[DFT-HSE06] zinc-blende ZnSe (space group F-43m), Pd on Zn's site: shortest Pd–Se bond length, q = +1 = 2.46 Å, Pd off-site displacement, q = +1 = 0.06 Å, shortest Pd–Se bond length, q = 0 = 2.46 Å, Pd off-site displacement, q = 0 = 0.21 Å, shortest Pd–Se bond length, q = -1 = 2.48 Å, Pd off-site displacement, q = -1 = 0.04 Å